Computed values

1. ThCu2 in P6/mmm: r2SCAN resistivity at 300 K (a) 21 μΩ cm, resistivity at 300 K (c) 37 μΩ cm
2. Nd2Ni7P4 in Pmn21: PBEsol resistivity at 300 K (a) 74 μΩ cm, resistivity at 300 K (b) 140 μΩ cm, resistivity at 300 K (c) 86 μΩ cm
3. C40 TaSi₂: r2SCAN resistivity at 300 K (a) 37 μΩ cm, resistivity at 300 K (c) 20 μΩ cm [experiment: resistivity = 40.1 μΩ cm (CrSi2 type, single crystal, in the basal plane, 298 K), resistivity = 20.2 μΩ cm (CrSi2 type, single crystal, along c, 298 K)]
4. TiNb2B2 in P4/mbm: r2SCAN resistivity at 300 K (a) 22 μΩ cm, resistivity at 300 K (c) 21 μΩ cm
5. zirconium ruthenium telluride (Zr₆RuTe₂) in P6̄2m, #189: r2SCAN resistivity at 300 K (a) 140 μΩ cm, resistivity at 300 K (c) 30 μΩ cm
6. Zr6GaBi2 in P-62m: PBEsol+SOC resistivity at 300 K (a) 110 μΩ cm, resistivity at 300 K (c) 23 μΩ cm
7. LaYPd₄Sn₂ intermetallic in P6̄m2, #187: PBEsol+SOC resistivity at 300 K (a) 18 μΩ cm, resistivity at 300 K (c) 52 μΩ cm
8. palladium tin silicide (Pd₅SnSi) in P4/mmm, #123: r2SCAN resistivity at 300 K (a) 14 μΩ cm, resistivity at 300 K (c) 11 μΩ cm